According to PBE0-D3(BJ)//ωB97X-D3(BJ), the gas-phase ion-pair formation e⁻ + Hf(NMe2)3(OMe) → Hf(NMe2)3⁺ + OCH3⁻ + e⁻ (remark: not checked against measurements) has a reaction threshold energy from thermochemistry at 0 K of 8.91 eV.

According to r²SCAN-D4//ωB97X-D3(BJ), the gas-phase dissociative electron attachment e⁻ + TaCl(NMe2) → Ta(NMe2)⁻ + Cl (remark: not checked against measurements; a ground state's spin is unsure) has a reaction threshold energy from thermochemistry at 0 K of 4.97 eV.

At the B2GP-PLYP-D3(BJ)//ωB97X-D3(BJ) level, the gas-phase EI fragmentation pathway GeCl2(PH3) + e⁻ → [GeCl2]⁺ + PH3 + 2e⁻ (remark: not checked against measurements) shows a reaction threshold energy from thermochemistry at 0 K of 10.53 eV.

At the ωB97M-V//ωB97X-D3(BJ) level, the gas-phase dissociative ionization e⁻ + ZrCpCl → ZrCl + Cp⁺ + 2 e⁻ (remark: not checked against measurements; a ground state's spin is unsure) shows a reaction threshold energy from thermochemistry at 0 K of 13.30 eV.

According to r²SCAN-D4//ωB97X-D3(BJ), the gas-phase dissociative ionization e⁻ + CrCp2 → CrCp⁺ + Cp + 2 e⁻ (remark: not checked against measurements) has a reaction threshold energy from thermochemistry at 0 K of 10.31 eV.

At the r²SCAN-D4//ωB97X-D3(BJ) level, the gas-phase dissociative ionization e⁻ + Se(tBu)Cl → Se(tBu) + Cl⁺ + 2 e⁻ (remark: not checked against measurements) shows a reaction threshold energy from thermochemistry at 0 K of 15.80 eV.

According to CCSD(T)//ωB97X-D3(BJ), the gas-phase dissociative electron attachment e⁻ + BEtCl → BCl + C2H5⁻ (remark: not checked against measurements) has a reaction threshold energy from thermochemistry at 0 K of 2.70 eV.

According to CCSD(T)//ωB97X-D3(BJ), the gas-phase dissociative ionization e⁻ + Ni(PH3) → Ni⁺ + PH3 + 2 e⁻ (remark: not checked against measurements; a large triples correction) has a reaction threshold energy from thermochemistry at 0 K of 8.90 eV.

At the ωB97M-V//ωB97X-D3(BJ) level, the gas-phase EI fragmentation pathway RuCl(OH) + e⁻ → [RuCl]⁺ + OH + 2e⁻ (remark: not checked against measurements) shows a reaction threshold energy from thermochemistry at 0 K of 11.93 eV.

According to PBE0-D3(BJ)//ωB97X-D3(BJ), the gas-phase ion-pair formation e⁻ + YBr2(NH2) → YBr2⁺ + NH2⁻ + e⁻ (remark: not checked against measurements) has a reaction threshold energy from thermochemistry at 0 K of 10.22 eV.

At the ωB97M-V//ωB97X-D3(BJ) level, the gas-phase dissociative ionization e⁻ + Ru(allyl)(CO)2 → Ru(allyl)(CO)⁺ + CO + 2 e⁻ (remark: not checked against measurements) shows a reaction threshold energy from thermochemistry at 0 K of 8.87 eV.

At the ωB97M-V//ωB97X-D3(BJ) level, the reaction SnF3(OH)(g) + e⁻ → SnF3⁺(g) + OH⁻(g) + e⁻ (remark: not checked against measurements) shows a reaction threshold energy from thermochemistry at 0 K of 12.04 eV.